Computed values

Q: What does HSE give for delta-Pd2Al3 (remark: doubtful: it includes the strain energy of another functional's geometry)?
A: The enthalpy of formation is -0.92 eV/atom.

Q: What does r²SCAN give for CoB (Pnma) (remark: doubtful: the average over energy may be far from the value at the Fermi level itself, and can even change the other way)?
A: The mean density of states in a window of roughly ±0.4 eV centred on EF is 0.351 states/eV per atom.

In the lab, CuGaSe2 (I-42d) shows a band gap of 1.7 eV (chalcopyrite, 298 K).
Q: What does HSE12 give for chalcopyrite CuGaSe2 (I-42d)?
A: The calculated band gap Eg is 1.74 eV.

Task: estimate the HSE result for CdNiSn2N4 (P2221) (superlattice, 2/2 stacking).
Answer: maximum site-projected spin moment 1.677 Bohr magnetons

Q: What does HSE give for MnNiS2 (P-4m2) (remark: doubtful: it includes the strain energy of another functional's geometry)?
A: The enthalpy of formation is 0.01 eV/atom.

Q: What does r²SCAN+D3(BJ) give for a sheet of Po3Bi2?
A: The enthalpy of formation is -0.07 eV/atom.

Task: estimate the GGA-PBEsol result for BaCa2Mg (P4mm).
Answer: B0 17 GPa

Task: estimate the HSE result for LaYFe2C4 (P1) (superlattice, 1/1 stacking).
Answer: total magnetic moment per atom 0.40 Bohr magnetons per atom

Q: What does MS2 give for Lu3AlO (Pm-3m)?
A: The calculated band gap Eg is 0.00 eV.

Task: estimate the GGA-PBEsol result for Cu2ScAlO4 (R-3m) (superlattice, 1/1 stacking).
Answer: static dielectric constant κ 11.4

Q: What does rev-vdW-DF2 give for AgAuO2 (P2/m) (1 + 1 superlattice)?
A: The reflectance R at λ = 589 nm is 39.99 %, the n(589 nm) is 2.604, the extinction coefficient κ (λ = 589 nm) is 2.090, the n(193 nm) is 1.628 and the extinction coefficient κ (λ = 193 nm) is 1.345.

Task: estimate the vdW-DF2 result for MnCuCo4Sn2 (P4/mmm) (superlattice, 2/2 stacking).
Answer: total magnetic moment per atom 0.81 Bohr magnetons per atom

Task: estimate the GGA-PBEsol result for Cu2AlGaO4 (P-6m2) (superlattice, 2/2 stacking).
Answer: B0 175 GPa

Q: What does HSE give for Pd2CuNiIn4Bi2 (P3m1) (superlattice, 2/2 stacking)?
A: The calculated band gap Eg is 0.00 eV.

Q: What does GW (G0W0 from PBEsol) give for Mg3ZnS4 (P-43m)?
A: The calculated band gap Eg is 4.38 eV.

Task: estimate the SCAN+rVV10 result for BaSrCu2Si4 (Amm2) (superlattice, 1/1 stacking) (remark: doubtful: it includes the strain energy of another functional's geometry).
Answer: enthalpy of formation -0.33 eV/atom